Simulation summary

| compound | symmetry | case | functional | result |
|---|---|---|---|---|
| orthorhombic TiTaSi4 (110) | F222, no. 22 | 8.3 Å thick film | optB88-vdW | density of states within about 0.2 eV of the Fermi level 0.538 states/eV per atom |
| RbO | Immm | (100) surface, 12.5 Å film | PBEsol | electron affinity 0.94 eV |